Simulation summary

DFT (r2SCAN) gives Na4OI2 (I4/mmm) a constant-volume specific heat capacity at 298 K of 0.454 J/g·K.

DFT (r2SCAN) gives Ho₂SiO₄Se (Pbcm) a constant-volume specific heat capacity at 298 K of 0.300 J/g·K.

DFT (r2SCAN) predicts that Ca3AlN3 (P21/c) has a constant-volume specific heat capacity at 298 K of 0.725 J/g·K.

DFT (r2SCAN) gives Pb₂As₂O₅ (P2₁/c) a constant-volume specific heat capacity at 298 K of 0.286 J/g·K.

r2SCAN+rVV10 gives HfSe₃ (P2₁/m) a constant-volume specific heat capacity at 298 K of 0.229 J/g·K.

DFT (r2SCAN) gives Pb(N3)Cl (P21/m) a constant-volume specific heat capacity at 298 K of 0.337 J/g·K.

r2SCAN+U predicts that FeMn₃O₈ (P6₃mc) has a constant-volume specific heat capacity at 298 K of 0.601 J/g·K.

r2SCAN+rVV10 gives ScMgRbCl₆ (P3̄1c) a constant-volume specific heat capacity at 298 K of 0.570 J/g·K.

DFT (r2SCAN) predicts that ZrZnMgO₄ (Imma) has a constant-volume specific heat capacity at 298 K of 0.551 J/g·K.

r2SCAN+rVV10 gives CaC₂S₂O₆F₆ (R3̄) a constant-volume specific heat capacity at 298 K of 0.798 J/g·K.

DFT (r2SCAN) gives CdAg₂O₄ (I4₁/a) a constant-volume specific heat capacity at 298 K of 0.355 J/g·K.

DFT (r2SCAN) predicts that alpha-cristobalite SiO2 (P41212) has a constant-volume specific heat capacity at 298 K of 0.733 J/g·K.

r2SCAN+rVV10 predicts that BiSr₄SbO (I4mm) has a constant-volume specific heat capacity at 298 K of 0.240 J/g·K.

DFT (r2SCAN) predicts that BaP₄O₁₁ (P2₁/c) has a constant-volume specific heat capacity at 298 K of 0.575 J/g·K.

DFT (r2SCAN) gives TaInMg₂O₆ (R3) a constant-volume specific heat capacity at 298 K of 0.427 J/g·K.

DFT (r2SCAN) gives CaHfSi2O7 (C2) a constant-volume specific heat capacity at 298 K of 0.478 J/g·K.